| crystal | symmetry | theory | electronic DOS at the Fermi energy [per eV per atom] |
|---|---|---|---|
| Ta₃V₂Mo | Cmmm | r²SCAN | 0.84 |
| Ba₂Pd₄ZnIn₃ | P-4m2 | r²SCAN | 0.54 |
| La₄FeSi | P-1 | r²SCAN | 0.93 |
| Y₂Pt₄AlSi₃ | P-4m2 | r²SCAN | 0.49 |
| Mn₂NiRh₅ | Pbam | r²SCAN | 0.93 |
| Cu₂AgZn₃ | P4/mmm | r²SCAN | 0.25 |
| CoRuP | F-43m | r²SCAN | 1.07 |
| SnNb₃Se₆ | P6₃22 | r²SCAN | 0.35 |
| C14 SrMg₂ | P6₃/mmc | r²SCAN | 0.67 |
| ScZr₃N | P2₁/c | r²SCAN | 0.88 |
| LaNi₃As₂ | C2/m | r²SCAN | 0.80 |
| Ti2CSe | R3m | r²SCAN | 0.17 |